{"formula": "loss of one F atom from adsorbed SiF3I to the surface, forming SiF2I* and F*, on Si-terminated Mo3Si(110)", "xc": "RPBE//rev-vdW-DF2", "remark": "DFT didn't follow the whole path", "transition-state energy relative to the gas-phase reactant [eV]": 1.15}
{"formula": "monoclinic Hf0.5Zr0.5O2, space group P21/c, doped with aluminum (6.25% of cation sites) and containing 1.56% compensating oxygen vacancies", "case": "epitaxially strained to the (111) plane of the polar phase at +3% biaxial strain, in its own lowest-energy orientation, single Hf15Zr15Al2O63 SQS", "xc": "r2SCAN+rVV10", "effective coordination number around O": 3.3, "average length of bonds to O [angstrom]": 2.112}
{"formula": "carbon–fluorine neutral-atom pair in isolation", "case": "lowest-energy state found, ratio of the interatomic potential to the unscreened nuclear repulsion", "xc": "scalar-relativistic r2SCAN", "remark": "not checked against measurements", "Coulomb screening function at an internuclear distance of 0.05 Å": 0.718, "Coulomb screening function at an internuclear distance of 0.07 Å": 0.644, "Coulomb screening function at an internuclear distance of 0.1 Å": 0.551, "Coulomb screening function at an internuclear distance of 0.125 Å": 0.485, "Coulomb screening function at an internuclear distance of 0.15 Å": 0.427, "Coulomb screening function at an internuclear distance of 0.2 Å": 0.335}
{"formula": "zinc blende AlN with Er on 25% of the cation sites", "case": "stress-free, one quasi-random Al36Er12N48 cell", "xc": "LDA", "remark": "not checked against measurements", "a-axis length [angstrom]": 4.535}
{"formula": "gas-phase reaction CH3CHCHC(CH3)O → CH3C(O)CHCHCH2 + H", "xc": "r2SCAN-D4//PBE0-D3(BJ)", "remark": "not checked against measurements", "ΔH_r(T = 298 K) [kJ mol⁻¹]": 328.7}
{"formula": "bare Ir(111) surface", "case": "HfCl4 adsorbed, in-plane cell area 1.02 nm²", "xc": "optB88-vdW//r2SCAN+rVV10", "remark": "not checked against measurements", "non-dissociative adsorption energy (negative if bound) [eV]": -1.71}
{"formula": "clean rutile TiO2(110) surface after O → 2 Cl exchange at 7.8 O sites per nm²", "case": "1.15 nm² slab cell", "xc": "RPBE//r2SCAN+rVV10", "remark": "a rebuilt layer, which a real surface needn't reach; sensitive to the slab's thickness", "vacuum-level shift ΔE_vac from the unmodified surface, with the slab-interior potential as reference [eV]": 1.39}
{"formula": "a-Si3N4", "case": "reaction Si-N + H2S → Si-SH + H-N of one molecule with one Si-N bond, single typical site: bond length 1.81 Å, Si under attack with 4 N neighbors, departing N with 3 Si neighbors and angles to the bond of 114° and 125°", "xc": "transition-state theory on r2SCAN+rVV10", "remark": "not checked against measurements; a learned potential made the glass; other bonds change too; the highest of 2 saddles; a higher saddle may lie on the way; no tunnelling or back reaction", "common logarithm of the rate per bond in s⁻¹ at sorption equilibrium with 1 bar of gas at 400 °C": -34.2, "common logarithm of the rate per bond in s⁻¹ at sorption equilibrium with 1 bar of gas at 900 °C": -18.0}
{"formula": "gas-phase reaction Ta(NtBu)Me3 → Ta(NtBu)Me2 + Me", "xc": "a collision-limit estimate on ωB97M(2)//PBE0-D3(BJ)", "remark": "not checked against measurements", "log10 of an upper bound on the high-pressure rate constant in s⁻¹ at 200 °C": -19.2, "log10 of an upper bound on the high-pressure rate constant in s⁻¹ at 300 °C": -12.6, "log10 of an upper bound on the high-pressure rate constant in s⁻¹ at 400 °C": -8.0}
{"formula": "Mo_i in amorphous Ni55W45", "case": "relaxed from the largest voids, site-averaged", "xc": "PBEsol on r2SCAN geometries", "remark": "not checked against measurements; a learned potential made the glass", "formation energy with μ_Mo = E(bulk Mo) [eV]": 0.65}
{"formula": "CH2 on the Si-terminated (021) facet of TiSi2 in the C49 structure (axis convention a < c < b)", "xc": "RPBE//rev-vdW-DF2", "remark": "the same calculation in rev-vdW-DF2 missed its lab check", "formation energy with CH4(g) and H2(g) as reference states [eV]": 1.00}
{"formula": "gaseous Hf(NMe2)(OMe)", "case": "name: (dimethylamido)(methoxo)hafnium", "xc": "ωB97X-D3(BJ)", "Hirshfeld charge on Hf [e]": 0.35, "Hirshfeld (stockholder) charge on the dimethylamido moiety [e]": -0.15, "sum of Hirshfeld atomic charges over the OCH3 ligand [e]": -0.20}